| Formula | Space group | Functional | Resistivity at 300 K [μΩ cm] |
|---|---|---|---|
| orthorhombic ZrIrSi | No. 62 | PBEsol + spin-orbit coupling | 91 |
| ScOsGe | P-62m | PBEsol + spin-orbit coupling | 98 |
| Ni5Ga3 | Cmmm | r²SCAN | 14 |
| orthorhombic NdRhSi₂ | No. 63 | r²SCAN | 32 |
| Y3Ge5 | Fdd2 | r²SCAN | 120 |
| MnPtAl | P63/mmc | GGA-PBEsol | 13 |
| RhSe2 | Pnma | GGA-PBEsol | 100 |
| orthorhombic Sc₄S₃ | No. 65 | r²SCAN | 48 |